InSb2O4Br (space group P4/mmm) was studied in r²SCAN, where its V/N equals 15.8 Å³ per atom.

Co4Cu (space group R-3m) was studied in SevenNet-0 (machine-learned potential), where its V/N equals 11.1 Å³ per atom.

Within r²SCAN+SOC, a Mg-on-Sc substitution (Mg_Sc) in ScIr3B2 (space group P6/mmm) (16.7% Mg doping) (remark: doubtful: the cell's symmetry or starting geometry may have kept it from a lower structure) is found to have an electronic density of states near the Fermi level (within about 0.4 eV) of 0.266 states/eV per atom.

Within GGA-PBEsol, the (001) surface of PoSe3 (space group Im-3m) (11.7 Å film) is found to have a work function φ of 4.86 eV.

Within r²SCAN, Zr2RhNi6(0 0 1) (space group C2/m) (thickness t = 18.0 Å) is found to have an average nearest-neighbor distance of 2.449 Å, a slab thickness between the outermost nuclei of 16.17 Å and a separation of the closest pair of atoms of 2.314 Å.

LaIrPd (space group Imma) was studied in HSE, where its theoretical electronic band gap equals 0.00 eV.

Within r²SCAN, La5CoSn (space group P4/mmm) is found to have an electronic density of states near the Fermi level (within about 0.4 eV) of 1.130 states/eV per atom.

RuCuAl2(1 1 0) (space group Fm-3m) (thickness t = 10.5 Å) was studied in rev-vdW-DF2, where its electronic density of states near the Fermi level (within about 0.2 eV) equals 0.420 states/eV per atom.

Within GGA-PBEsol, the (11-20) surface of TbTlSe2 (space group R-3m) (4.1 Å film) is found to have an electronic density of states near the Fermi level (within about 0.2 eV) of 1.823 states/eV per atom, a DOS spin polarization near EF of -100 % and a largest single-site spin moment (m_max) of 5.860 Bohr magnetons.

A (110) film of Ru2Rh2NiAl5 (about 8 Å thick, with Ir for the outermost Ru) was studied in r²SCAN, where its electronic density of states near the Fermi level (within about 0.2 eV) equals 0.387 states/eV per atom.

Within GGA-PBEsol, Al substituting for In in Y2Sc3InN6 (space group P4mm) (1 in 4) is found to have a theoretical occupied-unoccupied gap of 0.121 eV.

Within HSE, a Pd-on-Ag substitution (Pd_Ag) in La4AgZn3 (space group P4/mmm) (1 in every 4 substituted) is found to have an electronic density of states near the Fermi level (within about 0.4 eV) of 0.758 states/eV per atom.